Computed values

G₀W₀@r²SCAN gives orthorhombic vanadium antimonate (VSbO4) [No. 52] (gap: G0W0) a minimum vertical gap from one-shot GW before the excitonic correction of 2.97 eV. G₀W₀@r²SCAN gives orthorhombic K3PO2S2 [No. 62] (gap: G0W0) a minimum vertical gap from one-shot GW before the excitonic correction of 6.18 eV. G₀W₀@r²SCAN gives monoclinic phosphorus(III) oxide (P4O6) [No. 11] (gap: G0W0) a minimum vertical gap from one-shot GW before the excitonic correction of 6.40 eV. G₀W₀@r²SCAN gives orthorhombic potassium metatitanate (K2TiO3) [No. 36] (gap: G0W0) a minimum vertical gap from one-shot GW before the excitonic correction of 6.44 eV. G₀W₀@r²SCAN gives Cs2Ge2O5 [Cc] (gap: G0W0) a minimum vertical gap from one-shot GW before the excitonic correction of 6.07 eV. G₀W₀@r²SCAN predicts that Ge2SiO4(BO3) [P1] (gap: G0W0) has a minimum vertical gap from one-shot GW before the excitonic correction of 7.11 eV. G₀W₀@r²SCAN predicts that tetragonal Cs2Ti3O7 [No. 113] (gap: G0W0) has a minimum vertical gap from one-shot GW before the excitonic correction of 6.61 eV. G₀W₀@r²SCAN gives Sr3Ca2SnS6 [P1] (gap: G0W0) a minimum vertical gap from one-shot GW before the excitonic correction of 3.36 eV.